Computed values

CrRh in Pmma, no. 51; r2SCAN meta-GGA; field gradient Vzz (Cr) 1.62 ×10²¹ V/m²; field gradient's asymmetry (Cr) 0.18; quadrupole coupling size (Cr) 5.88 MHz; highest NQR line (Cr) 2.96 MHz; field gradient Vzz (Rh) -3.07 ×10²¹ V/m²; field gradient's asymmetry (Rh) 0.33
YMg2Ga4 in C2/c; r2SCAN meta-GGA; field gradient Vzz (Y) -2.18 ×10²¹ V/m²; field gradient's asymmetry (Y) 0.58; field gradient Vzz (Mg) 1.18 ×10²¹ V/m²; field gradient's asymmetry (Mg) 0.14; quadrupole coupling size (Mg) 5.69 MHz; highest NQR line (Mg) 1.70 MHz